First-principles data

Q: What does DFT-r2SCAN give for Mg<sub>2</sub>ZrB<sub>4</sub>O<sub>10</sub> (space group Pc, no. 7)?
A: The average volume per atom is 8.3 Å3/atom.

Task: estimate the DFT-r2SCAN result for Ag<sub>5</sub>Au<sub>3</sub>Si<sub>2</sub> (space group Cm, no. 8).
Answer: volumetric mass density 10.92 g/cm^3, decomposition energy ΔE<sub>d</sub> (compound minus competing phases) 67 meV/atom, E<sub>coh</sub> per atom 3.38 eV atom⁻¹ and electronic DOS g(E<sub>F</sub>) 0.09 per eV per atom